Lu3PBi2 (P-3m1), under biaxial strain of -1.5% in the (0001) plane
functional: r2SCAN
volume: 26.1 Å³/atom

HfZrCu2Ga2 (P-6m2)
functional: PBEsol
volume: 15.9 Å³/atom

Pd2CoSn4 (C2/m), -3% biaxial strain in the (001) plane
functional: PET-MAD-S 1.6 (machine-learned potential)
volume: 19.3 Å³/atom

MgLa2TaO6 (R-3)
functional: PET-MAD-S 1.6 (machine-learned potential)
volume: 12.6 Å³/atom

La4In5Te13 (Pbam)
functional: r²SCAN+D4
volume: 33.3 Å³/atom

BaRuGeO6 (P312)
functional: PBEsol
volume: 14.3 Å³/atom

NbMn2Ga (Fm-3m), AFM, alternating (110) planes
functional: r2SCAN
volume: 14.5 Å³/atom

ZrPd2Co (P4/mmm)
functional: MACE-MPA-0 (machine-learned potential)
volume: 15.5 Å³/atom

Ti3Cu7 (C2/m)
functional: MACE-MPA-0 (machine-learned potential)
volume: 13.7 Å³/atom

Ti4MnPd3 (P4/mmm)
functional: HSE06
volume: 14.8 Å³/atom

C2H6N10S2 (P-1), under an applied pressure of 1.5 GPa
functional: PBEsol+D3(BJ)
volume: 9.5 Å³/atom

MnCoPd2Ni8 (P-1)
functional: PET-OMat-S (machine-learned potential)
volume: 11.8 Å³/atom

Ti3Sn (Pm-3m), -2.4% biaxial strain in the (110) plane
functional: r²SCAN+SOC
volume: 17.3 Å³/atom

C2H6Br5SeTa (Cmc2_1), under biaxial strain of +1.6% in the (100) plane
functional: r²SCAN+D3(BJ)
volume: 20.3 Å³/atom

InFeIr2 (Fm-3m)
functional: PBEsol
volume: 14.9 Å³/atom

Zr4NiGa (P4/mcc)
functional: PET-OMat-S (machine-learned potential)
volume: 19.4 Å³/atom